According to r2SCAN+rVV10, Nowotny–Juza LiZnP (110) on top of orthorhombic SiSe₂ (100), fit 2 has a work of separation of 0.176 J/m², a shortest distance across of 2.81 Å and an interface dipole of 0.124 eV.
According to r2SCAN+rVV10, Im-3m Mo(110) on I4122 CdAs2(110) (remark: this method failed a lab check: work of separation) has a work of separation of 2.94 J/m².
According to r2SCAN+rVV10, the HfO₂ (210) (polar orthorhombic hafnia type)/Hf (0001) interface (remark: this method failed a lab check: a work of adhesion's change between two substrates) has a work of separation of 2.08 J/m², a work of adhesion (at most twice the metal's surface energy) of 2.08 J/m² and a contact angle of 92.2 degrees.
At the r2SCAN+rVV10 level, bct In (001) on top of orthorhombic K₂S₃ (010) (remark: this method failed a lab check: work of separation) shows a work of separation of 0.784 J/m².
According to r2SCAN+rVV10, ferroelectric orthorhombic HfO₂ (110) on top of orthorhombic GeS (001), fit 2 has a work of separation of 1.17 J/m², a shortest distance across of 1.86 Å and an interface dipole of -0.756 eV.
According to r2SCAN+rVV10, Cmcm SrSn(010) on Fm-3m Au(111), fit 2 has a work of separation of 1.55 J/m², a shortest distance across of 2.82 Å and a contact potential of -3.09 eV.
At the r2SCAN+rVV10 level, F-43m GaP(110) on P42/m PdS(110) shows a work of separation of 0.958 J/m², a shortest distance across of 2.11 Å and an interface dipole of -0.708 eV.
According to r2SCAN+rVV10, monoclinic Pd₇Se₂ (001) on top of cubic MgAl₂O₄ (110) (remark: this method failed a lab check: work of separation) has a work of separation of 1.08 J/m².
According to r2SCAN+rVV10, face-centered cubic Pt (110) on top of rock-salt PbPo (110), fit 2 (remark: this method failed a lab check: work of separation) has a work of separation of 2.54 J/m².
At the r2SCAN+rVV10 level, rhombohedral AlF₃ (101̄1) on top of rhombohedral Ga₂O₃ (0001) shows a work of separation of 1.15 J/m², a shortest distance across of 1.82 Å and an interface dipole of 3.59 eV.
At the r2SCAN+rVV10 level, cubic TaC (100) on top of chalcopyrite CuAlTe₂ (001) (remark: this method failed a lab check: work of separation) shows a work of separation of 0.478 J/m².
At the r2SCAN+rVV10 level, Pm-3m NdHg(100) on P-3m1 CaCd2As2(0001), fit 2 (remark: this method failed a lab check: work of separation) shows a work of separation of 1.92 J/m².